DFT results

Calculations on SnS-type Pb2STe monolayer, PbS side up and PbTe side down (in a form with no polar shift, on its own relaxed lattice) with DFT-PBEsol (remark: not checked against measurements) yield an energy relative to the polar form of 31.45 meV per 4-atom cell. With DFT (r2SCAN), we obtain for an O atom (bonded to 2 In and 1 Zn; to 2 In and 2 Zn without the defect; 3.16 Å from the defect) at interstitial H (charge -1; as H on metal; nearest metals Zn at 1.7 Å, In at 1.9 Å, In at 2.8 Å, Zn at 2.8 Å and Zn at 2.9 Å) in amorphous ternary oxide containing indium and zinc in a mole ratio of 1 to 5 (remark: not checked against measurements; a learned potential made the glass; usually not the lowest form at this charge; without the cell's charged background, about 0.2 eV higher per unit of positive charge; with the core hole its sign may differ) an initial-state O 1s binding-energy shift (relative to its element's mean in the defect-free film) of -0.55 eV and an initial-state O 1s binding-energy shift (relative to the same atom without the defect) of 0.01 eV. Calculations on polar o-Hf0.25Zr0.75O2 with 6.25% of the cations replaced by Y and 1.56% of the O sites left vacant as compensation (stress-free, one quasi-random Zr23Hf7Y2O63 cell) with hybrid DFT (HSE06) yield a mean static permittivity (at fixed strain) of 23.9, a static permittivity along the long axis a (at fixed strain) of 20.4, a static permittivity along b (at fixed strain) of 25.1 and a static permittivity along the polar axis c (at fixed strain) of 26.2. With DFT (r2SCAN), we obtain for the B-Sb pair (B_Ge–Sb_Ge) in germanium (Ge) (at the measured lattice, charge 0) (remark: such values missed their lab check; one k-point can split like atoms by about 0.3 eV) an initial-state Ge 2p binding-energy shift from the perfect crystal (mean over 3 atoms 2.7 Å from the defect's centre) of -0.05 eV, an initial-state Ge 2p binding-energy shift from the perfect crystal (mean over 3 atoms 3.3 Å from the defect's centre) of 0.22 eV, an initial-state Ge 2p binding-energy shift from the perfect crystal (mean over 5 atoms 4.1 Å from the defect's centre) of -0.01 eV, an initial-state Ge 2p binding-energy shift from the perfect crystal (mean over 3 atoms 4.8 Å from the defect's centre) of -0.07 eV, an initial-state Ge 2p binding-energy shift from the perfect crystal (mean over 3 atoms 5.2 Å from the defect's centre) of 0.09 eV and an initial-state Ge 2p binding-energy shift from the perfect crystal (mean over 2 atoms 5.6 Å from the defect's centre) of -0.08 eV. Calculations on phosphorus on the antimony sublattice at the Sb-core 30° Shockley partial dislocation in gallium antimonide (GaSb) (F-43m) (Burgers vector 1/6⟨112⟩, line along ⟨110⟩, glide plane (111), core structure: glide set, with its core atoms paired along the line, one defect per 17.3 Å of line) with DFT (r2SCAN) (remark: this method missed its lab check in Si) yield a binding energy to the dislocation (positive if they attract, Fermi level 0.09 eV above the valence band) of 0.27 eV and a binding energy to the dislocation (positive if they attract, Fermi level 0.36 eV above the valence band) of 0.27 eV. With RPBE ΔSCF on r2SCAN+rVV10 geometries, we obtain for a surface Ru atom (bonded to 6 Al and 4 Ru, and to 2 C of the adsorbate; 0.2 Å above the adsorbate-free surface's top heavy atom; one of 2 alike) beside intact adsorbed phenol on bare RuAl (110) substrate (coverage 1.00 per nm²) (remark: its lab check passed, but had no case like this; its calibration, in a metal, may not carry over) a core-level Ru 3d5/2 binding energy (from the Fermi level, calibrated to one measured line) of 278.92 eV. With HSE06 on r2SCAN geometries, we obtain for an O atom (neighbours Ga at 1.81 Å (which has 3 O), Zn at 1.89 Å (4 O), Ga at 2.00 Å (5 O); 2.78 Å from the defect) at an O vacancy holding one H (charge +1; as H on metal; the missing O was bonded to 3 Ga; nearest metals Ga at 1.6 Å, Ga at 2.0 Å, Ga at 3.0 Å, Ga at 3.1 Å and Zn at 3.3 Å) in amorphous ternary oxide containing gallium and zinc in a mole ratio of 5 to 1 (remark: such values missed their lab check; a learned potential made the glass; includes a lasting rearrangement of the glass) a quadrupole coupling C_Q of ¹⁷O of 3.86 MHz and a field-gradient asymmetry η of 0.66. With HISS, we obtain for Mg on Ga's site with added H near the interface of amorphous HfO2 on amorphous InGaZnO4 (3.1 Å into the amorphous InGaZnO4 from interface 1) (remark: one site in one model; a metastable level in HSE06; the glass itself may hold the carrier; the same calculation in HSE06 missed its lab check) a transition level above valence band of amorphous InGaZnO4 (+1/0) of 0.55 eV. With r2SCAN on HSE06 geometries, we obtain for a Pd substitutional (Pd_C) in diamond (carbon) (charge 0, spin 1, about C3v symmetry, nucleus: C with 4 C at 1.52 to 1.55 Å, 3.93 Å from the atom with the most spin, mean of 6 alike) (remark: in a test radical the isotropic part was over 25% off the all-electron value) an isotropic ¹³C hyperfine coupling a of 20.0 MHz and an axial ¹³C hyperfine coupling b (A∥ = a + 2b) of 2.00 MHz. With PBEsol on HSE06 geometries, we obtain for the N-Sc pair (N_O–Sc_Zr) in monoclinic zirconium oxide (P2_1/c) (charge +1, spin 1/2, on the O site with 3 Zr at a mean 2.09 Å, about C1 symmetry, nucleus: Zr with 7 O at 2.04 to 2.29 Å, 3.11 Å from the atom with the most spin) (remark: the isotropic part is numerically unsure by about 3 MHz; the isotropic part lacks core polarization) an isotropic ⁹¹Zr hyperfine coupling a of -20.5 MHz. Calculations on an In atom (bonded to 6 O; 2.69 Å from the defect) at two interstitial H from a split H2 (charge 0; as one H on metal and a hydroxyl; the metals nearest to either H are In at 1.7 Å, Ga at 2.5 Å, In at 2.7 Å, In at 2.8 Å and In at 3.0 Å) in amorphous ternary oxide containing indium and gallium in a mole ratio of 2 to 1 with LAK on r2SCAN geometries (remark: such values missed their lab check, which had only other elements; a learned potential made the glass) yield a quadrupole coupling C_Q of ¹¹⁵In of 157 MHz. With DFT (r2SCAN), we obtain for Br at the Σ3 (111)[1-10] symmetric tilt grain boundary in fcc Cu (most stable site, one solute atom per 0.66 nm²) a shortest Br-Cu distance from the solute of 2.62 Å, a Bader charge of the Br solute of -0.45 e and a Voronoi volume of the Br solute of 12.9 Å³. With ωB97M-V//ωB97X-D3(BJ), we obtain for gaseous Co(CO)(NO)(PMe3) (name: carbonyl(nitrosyl)(trimethylphosphine)cobalt) (remark: not checked against measurements; spin-contaminated) a vertical ionization energy of 6.75 eV, an adiabatic ionization energy of 6.32 eV, a vertical electron affinity of 0.33 eV, an adiabatic electron affinity of 0.71 eV and an anion vertical detachment energy of 1.10 eV. With TASK, we obtain for a vacant O site near the amorphous SiO2/monolayer MoS2 interface (6.5 Å into the amorphous SiO2 from interface 2, at a site bonded to 2 Si) (remark: one site in one model; one charge is only metastable; includes a wider rearrangement of the stack; the same calculation in HSE06 missed its lab check) a transition level above valence band of monolayer MoS2 (+2/0) of -0.90 eV. Calculations on 2H-MoTe2 (P63/mmc) with O on 1% of the Te sites (2.6×10²⁰ cm⁻³) (bulk layered crystal, periodic array of neutral dopants, at the undoped r2SCAN+rVV10 lattice, no spin-orbit coupling) with LAK on r2SCAN+rVV10 geometries (remark: not checked against measurements) yield a dopant scattering potential for electrons (rms matrix element times cell volume, between states 0.71 Å⁻¹ apart and 0.00 eV from the band edge) of 35 eV Å³. With harmonic transition-state theory on rev-vdW-DF2, we obtain for the reaction Cu(hfac)(vtms)* → Cu(vtms)* + hfac* on Al/Cu-terminated θ-CuAl2(101) (hfac: hexafluoroacetylacetonate, vtms: vinyltrimethylsilane, SiC5H12) (remark: this method missed its lab check on barriers) a log10 of the forward rate constant in s⁻¹ (200 °C) of 11.9, a log10 of the forward rate constant in s⁻¹ (300 °C) of 12.0, a log10 of the forward rate constant in s⁻¹ (400 °C) of 12.1 and a log10 of the reaction probability per collision from the gas (300 °C) of 0.0.